compound; symmetry; functional; r2SCAN resistivity of a square wire of width 8 nm at 300 K [μΩ-cm]
Al2 Co1 Y1; Cmcm; r2SCAN; 34.3